First-principles data

When ZrNiZn2 [Cmcm] is calculated with r²SCAN, the Zr 4d orbital occupancy per atom is 3.5, the normalized first moment of the occupied Zr 4d projected density of states about EF is -2.20 eV, the Ni 3d orbital occupancy per atom is 9.0, the normalized first moment of the occupied Ni 3d projected density of states about EF is -2.08 eV, the Zn 3d orbital occupancy per atom is 9.9 and the normalized first moment of the occupied Zn 3d projected density of states about EF is -7.37 eV.